* Ti2CN (space group I41/amd), F migration by the interstitial mechanism, at rest F takes a site of N and pushes that atom out, at the highest saddle for diffusion in three dimensions, F next to 3 Ti and 2 N and 2 C, host N displaced off the lattice sites: DFT-r2SCAN minimum F-Ti distance 1.94 Å, minimum F-N distance 2.01 Å, minimum F-C distance 2.32 Å, distance from F to the nearest ideal N lattice site (vacant) 1.08 Å